Calculated properties

According to rev-vdW-DF2, Mn substituting for Ir (Mn$_{\mathrm{Ir}}$) (site 2 of 2) in Ir$_2$Ru$_3$ [P$\bar{6}$m2, #187] (Mn doping level: 25%) has a mean density of states in a window of roughly ±0.4 eV centred on E$_F$ of 0.908 states/eV per atom.
According to HSE06 hybrid DFT, the (10$\bar{1}$0) surface plane of SnSc$_2$MgO$_6$ [P$\bar{3}$m1, #164] (slab thickness = 5.8 Å) has a theoretical energy band gap of 2.89 eV.
According to HSE06 hybrid DFT, Sn substituting for Mg (Sn$_{\mathrm{Mg}}$) in MgBa$_3$O [Pm$\bar{3}$m, #221] (site fraction 1/8) has a mean density of states in a window of roughly ±0.4 eV centred on E$_F$ of 0.704 states/eV per atom.
At the PET-OMat-S (machine-learned potential) level, BaSrIr2 [Pmc21] shows an atomic volume of 30.1 Å^3/atom.